{"formula": "BiRbKCsF₆", "sg": "R3, no. 146", "xc": "HSE", "remark": "doubtful: it includes the strain energy of another functional's geometry", "enthalpy of mixing ΔH_mix from the R3 end members CsRb₂BiF₆ and CsK₂BiF₆ [meV per atom]": -4.793}